Task: estimate the r2SCAN result for trigonal HfN₃Zr₂ in No. 164 (+1% uniaxial strain along [11-20], other dimensions held).
Answer: density of states within about 0.4 eV of the Fermi energy 0.250 states/eV per atom, strain energy per atom 1.808 meV atom⁻¹ and applied uniaxial stress (σ > 0 for tension) 5.052 GPa

Task: estimate the LAK result for monoclinic As₃GaInY in No. 12.
Answer: density of states within about 0.4 eV of the Fermi energy 0.305 states/eV per atom

Task: estimate the LDA result for TaW3Se8 in Pmm2 (remark: doubtful).
Answer: density of states within about 0.4 eV of the Fermi energy 0.261 states/eV per atom

Q: What does r2SCAN+D3(BJ) give for monoclinic Mo₃ReS₄Te₄ in No. 6?
A: The density of states within about 0.4 eV of the Fermi energy is 0.304 states/eV per atom.

Q: What does LDA give for trigonal S₃TeTi₂ in No. 156 (on the lattice of Mo2S3Te) (remark: doubtful)?
A: The density of states within about 0.4 eV of the Fermi energy is 0.629 states/eV per atom.

Task: estimate the LDA result for YCu4Al8 in I4/mmm (+2% biaxial strain in the (100) plane).
Answer: density of states within about 0.4 eV of the Fermi energy 0.292 states/eV per atom

Q: What does PBEsol give for monoclinic Hf₂MoO₈Ti in No. 3?
A: The density of states within about 0.4 eV of the Fermi energy is 0.314 states/eV per atom, the spin polarization near EF is 81.89 % and the largest local spin magnetic moment μ_spin is 1.440 Bohr magnetons.

Q: What does r2SCAN+rVV10 give for monoclinic Mo₂Se₂Te₆WZr in No. 6 (at 2 GPa)?
A: The density of states within about 0.4 eV of the Fermi energy is 0.354 states/eV per atom.

Task: estimate the r2SCAN result for pyrite-type palladium disulfide.
Answer: density of states within about 0.4 eV of the Fermi energy 0.549 states/eV per atom

Q: What does PBE+D3(BJ) give for orthorhombic S₈VW₃ in No. 25 (+3.6% shear strain between [001] and [100])?
A: The density of states within about 0.4 eV of the Fermi energy is 0.237 states/eV per atom, the strain energy per atom is 6.395 meV atom⁻¹ and the shear stress τ is 3.333 GPa.

Task: estimate the PW91 result for HfNb7C2N6 in Pmm2.
Answer: density of states within about 0.4 eV of the Fermi energy 0.430 states/eV per atom

Q: What does PBE give for orthorhombic N₃NbZr₂ in No. 65?
A: The density of states within about 0.4 eV of the Fermi energy is 0.415 states/eV per atom.

Q: What does PBE give for NiPdRh4S8 in F-43m?
A: The density of states within about 0.4 eV of the Fermi energy is 0.625 states/eV per atom.

Q: What does r2SCAN give for W2Mo2GeSi7 in P4mm (+1.2% biaxial strain in the (001) plane)?
A: The density of states within about 0.4 eV of the Fermi energy is 0.097 states/eV per atom, the strain energy per atom is 5.848 meV atom⁻¹ and the mean in-plane stress (negative in compression) is 5.758 GPa.

Q: What does PBE give for Ruddlesden–Popper O₁₀Sr₄V₃ (+0.5% biaxial strain in the (001) plane)?
A: The density of states within about 0.4 eV of the Fermi energy is 0.336 states/eV per atom, the spin polarization near EF is 23.42 %, the largest local spin magnetic moment μ_spin is 0.417 Bohr magnetons, the strain energy per atom is 0.529 meV atom⁻¹ and the mean in-plane stress (negative in compression) is 1.219 GPa.

Q: What does LDA give for monoclinic CN₂NbZr₂ in No. 8 (Cm order with 56% unlike pairs)?
A: The density of states within about 0.4 eV of the Fermi energy is 0.453 states/eV per atom.

Q: What does LDA give for hexagonal Mo₃S₈Ta in No. 187 (+4.5% biaxial strain in the (0001) plane)?
A: The density of states within about 0.4 eV of the Fermi energy is 0.206 states/eV per atom.

Q: What does vdW-DF-cx give for trigonal HfSSe₃V in No. 156 (spins ferromagnetic)?
A: The density of states within about 0.4 eV of the Fermi energy is 0.424 states/eV per atom, the spin polarization near EF is 61.74 % and the largest local spin magnetic moment μ_spin is 1.292 Bohr magnetons.

Task: estimate the PBEsol result for TaNb3O8 in Cmmm (-0.5% uniaxial strain along [001]).
Answer: density of states within about 0.4 eV of the Fermi energy 0.444 states/eV per atom, strain energy per atom 0.259 meV atom⁻¹ and applied uniaxial stress (σ > 0 for tension) -1.252 GPa

Task: estimate the PBE result for rhombohedral S₈Sn₃W in No. 166 (-2.4% biaxial strain in the (0001) plane).
Answer: density of states within about 0.4 eV of the Fermi energy 0.391 states/eV per atom

Task: estimate the RPBE result for monoclinic C₂SiTa in No. 6.
Answer: density of states within about 0.4 eV of the Fermi energy 0.266 states/eV per atom

Q: What does PBEsol give for Nb4FeSi in P4/mcc?
A: The density of states within about 0.4 eV of the Fermi energy is 1.019 states/eV per atom.

Task: estimate the AM05 result for cubic CoNi₃W₈ in No. 221.
Answer: density of states within about 0.4 eV of the Fermi energy 1.228 states/eV per atom, spin polarization near EF -8.94 % and largest local spin magnetic moment μ_spin 0.909 Bohr magnetons

Task: estimate the PBE+D3(BJ) result for monoclinic S₂Se₆TaW₃ in No. 6.
Answer: density of states within about 0.4 eV of the Fermi energy 0.242 states/eV per atom